Computed values

| Crystal | Space group | Case | Functional | Remark | Result |
|---|---|---|---|---|---|
| Al$_2$GaInN$_4$ | Pm, monoclinic | substitutional Si impurity at the Ga site, 1 of 4 replaced | GGA-PBEsol | - | a 5.242 Å; lattice parameter b 3.205 Å; c-axis length 5.622 Å; average distance from the dopant site to its 4 nearest neighbors 1.777 Å; relative change in volume per atom -0.530 % |
| TiIn | P4/mmm | - | PBE+rVV10L | doubtful: it includes the strain energy of another functional's geometry | ΔH$_f$ -0.2 eV atom⁻¹ |
| GaB2N3 | Imm2 | C substituting for N (3-fold site), 1 in 15 | rSCAN | doubtful: it includes the strain energy of another functional's geometry | substitutional energy 3.9 eV |
| Al$_2$GaInO$_6$ | R3, rhombohedral | substitutional Cd impurity at the In site, 1 of 4 replaced | GGA-PBE | - | M$_{tot}$ per cell 0.999 μ_B; highest spin magnetic moment among all atomic sites 0.096 μ_B |